First-principles data

ferberite (FeWO4) (space group P2/c), (001)-plane biaxial strain: +2.25%, cell clamped out of plane by MVS -> magnetic moment 0.7 μB per atom
Ti4NbGa3 (space group I4/mmm) by DFT (LDA) -> cell volume per atom 15 Å³ per atom
tetragonal potassium copper hydride (KCuH3) (space group I4/mmm) by vdW-DF2 (remark: doubtful) -> electron effective mass 0.37 m_0
trigonal cesium thallium tantalum chloride (CsTlTaCl6) (space group P3m1), (0001)-plane biaxial strain: +3% by MACE-MPA-0 (machine-learned potential) (remark: doubtful: it relaxed to a cell whose proportions differ from the given one's by over 8%) -> E(ε) − E(0) 5.389 meV/atom, avg. in-plane stress (+ = tension) 0.718 GPa